GFN1-xTB (tight binding) gives monoclinic GeSi2N4 (Pm, No. 6) ((100) plane strained biaxially by -2.4%) an average volume per atom of 11 Å³/atom.

PBEsol gives orthorhombic TiWO5 (Pmn21, No. 31) ((010) plane strained biaxially by -1%) a calculated E_gap of 1.1 eV.